Calculated properties

| compound | space group | functional | result |
|---|---|---|---|
| Ti3Ir2CoAl3 | P-62m | HSE06 hybrid DFT | near-Fermi-level density of states (DOS, window half-width ≈ 0.2 eV) 0.348 states/eV per atom; spin polarization near the Fermi level 14.19 %; Hill shear modulus 94.28 GPa; polycrystalline Young's modulus (Hill) 241.6 GPa; elastic stiffness coefficient c11 314.1 GPa; elastic stiffness coefficient c12 148.5 GPa |
| InGaAl2B2Sb6 | Cm | HSE06 hybrid DFT | computed electronic band gap 0.00 eV |